DFT results

| crystal | theory | remark | reaction energy at infinite separation of the adsorbed species [eV] |
|---|---|---|---|
| the reaction CCCCC* → CCC* + C2* on Rh(211) | optB88-vdW//rev-vdW-DF2 | not checked against measurements | -0.69 |